Simulation summary

With r2SCAN+rVV10, we obtain for non-polar orthorhombic (Pbcn) Hf0.5Zr0.5O2 with Ce on 6.25% of the cation sites (clamped to the polar phase's (001) plane at -2% biaxial strain, in its own lowest orientation, one quasi-random Hf15Zr15Ce2O64 cell) an ECN of Ce of 5.8, an average first-shell bond length of Ce of 2.228 Å, an ECN of Hf of 5.8, an average first-shell bond length of Hf of 2.078 Å, an ECN of Zr of 5.7 and an average first-shell bond length of Zr of 2.089 Å.
With r2SCAN+rVV10, we obtain for ZrO₂:Ce (Pca2₁, Ce on 6.25% of cation sites) (clamped to the polar phase's (111) plane at -1% biaxial strain, in its own lowest orientation, one quasi-random Zr30Ce2O64 cell) an ECN of Ce of 6.7, an average first-shell bond length of Ce of 2.261 Å, an ECN of Zr of 6.8, an average first-shell bond length of Zr of 2.143 Å, an ECN of O of 3.4 and an average first-shell bond length of O of 2.147 Å.
Calculations on centrosymmetric orthorhombic (Pbcn) HfO₂ with Ce dopants on 6.25% of the metal sites (clamped to the polar phase's (001) plane at 0% biaxial strain, in its own lowest orientation, one quasi-random Hf30Ce2O64 cell) with r2SCAN+rVV10 yield an ECN of Ce of 5.8, an average first-shell bond length of Ce of 2.242 Å, an ECN of Hf of 5.9, an average first-shell bond length of Hf of 2.093 Å, an ECN of O of 2.9 and an average first-shell bond length of O of 2.099 Å.